Y$_{2}$Ir$_{2}$Sn intermetallic [P4/mbm]
functional: r2SCAN+rVV10
modulus of rigidity (G): 39 GPa
Young modulus: 106 GPa

CaAgIn$_{4}$ intermetallic [Cmcm]
functional: r2SCAN meta-GGA
modulus of rigidity (G): 20 GPa
Young modulus: 54 GPa

Ag$_{2}$ZnIn$_{2}$S$_{5}$ (silver zinc indium sulfide) [C222$_{1}$]
functional: r2SCAN meta-GGA
modulus of rigidity (G): 18 GPa
Young modulus: 49 GPa

TiVAl$_{2}$ intermetallic [P4/mmm]
functional: r2SCAN meta-GGA
modulus of rigidity (G): 67 GPa
Young modulus: 169 GPa

Tb$_{2}$Cr$_{2}$C$_{3}$ (terbium chromium carbide) [C2/m]
functional: r2SCAN meta-GGA
modulus of rigidity (G): 75 GPa
Young modulus: 193 GPa

HoNiGe$_{3}$ (holmium nickel germanide) [Cmmm]
functional: r2SCAN meta-GGA
modulus of rigidity (G): 67 GPa
Young modulus: 166 GPa

Na$_{2}$SnS$_{2}$ (sodium tin sulfide) [Pbcn]
functional: r2SCAN+rVV10
modulus of rigidity (G): 10 GPa
Young modulus: 26 GPa

Ti2SnSi3 [C2221]
functional: r2SCAN meta-GGA
modulus of rigidity (G): 91 GPa
Young modulus: 220 GPa